trisilylamine adsorbed on Ru(0001), with a quarter layer of O in hcp hollows (2×2), coverage 0.99 per nm², intact
functional: vdW-DF2
remark: at best metastable, as a reacted form is lower in r2SCAN+rVV10
length of the shortest adsorbate-to-surface H-Ru bond: 1.88 Å